DFT results

compound  space group  theory  remark  formation energy [eV/atom]  measured
AgCu5  R32  PET-OMAD-S (machine-learned potential)  -  0.07  -
Ge2O8SiSn  P-4  r²SCAN  -  -1.96  -
CaAl2Si2O8 (CAS2)  P-3  r²SCAN  -  -3.29  CaAl2Si2O8 (anorthite, P-1): formation enthalpy -1009.3 kcal/mol (298 K)
CaFS  C2/m  PET-MAD-S 1.6 (machine-learned potential)  -  -2.91  -
WMoRu2  P4/mmm  PBEsol  -  0.06  -
Nb2Ta  Fd-3m  PBEsol  -  0.13  -
InPd4Sr  F-43m  HSE06  doubtful: it includes the strain energy of another functional's geometry  -0.62  -
A15 Cr3Pt  Pm-3n  LDA  doubtful: it includes the strain energy of another functional's geometry  -0.01  -
AlAs5Ga4  I-4  r²SCAN  -  -0.49  -
AlMnRu2  R-3m  MS2  doubtful: it includes the strain energy of another functional's geometry  -0.49  -
Ag2BaLaZn2  P-3m1  r²SCAN  -  -0.30  -
Al2IrPt  Cmme  HSE06  -  -1.02  -
NbV2C  Cmcm  LDA  doubtful: it includes the strain energy of another functional's geometry  -0.41  -
Al3Co2Ir  P4/mmm  PBEsol  -  -0.72  -
Be4HgSSe4  R3m  LDA  doubtful: it includes the strain energy of another functional's geometry  -0.66  -
LaPtSb  P6_3mc  PBEsol  -  -1.17  -
Cd2GaKSe4  I-4  PBEsol  -  -0.62  -
Cd2Na2SnTe4  C2/m  PET-OMat-S (machine-learned potential)  -  -0.53  -
In2NOTi6  Fm-3m  PBEsol  -  -1.11  -
Cl6TiZr  Fm-3m  LDA  not the ground state; doubtful: it includes the strain energy of another functional's geometry  -1.78  -
In2O (indium suboxide)  P6_3mc  r2SCAN+rVV10  -  -0.78  -
In2NTi6  P4/mmm  HSE06  doubtful: it includes the strain energy of another functional's geometry  -0.56  -
Ba2GaO6Ta  Fm-3m  optB88-vdW  doubtful: it includes the strain energy of another functional's geometry  -3.08  -
MgZn2Zr  Amm2  BEEF-vdW  -  -0.15  -
As2GeO8Sr  C2/m  HSE06  -  -1.77  -
BaNSn  P4_2/mmc  MACE-MPA-0 (machine-learned potential)  -  -0.22  -
Co2IrTi3  P4/mmm  BLYP  doubtful: it includes the strain energy of another functional's geometry  -0.54  -
chalcopyrite magnesium germanium arsenide  -  optB86b-vdW  -  -0.26  -
AgBr6Na2Tl  R3  PET-OMat-S (machine-learned potential)  -  -1.02  -
Be2S2Se3TeZn4  C2  MACE-MPA-0+D3(BJ) (machine-learned potential)  -  -0.69  -
Al5P2As2Bi  R3m  PBEsol  -  -0.32  -
Cu2HgZr  Fm-3m  PBEsol+SOC  -  -0.24  -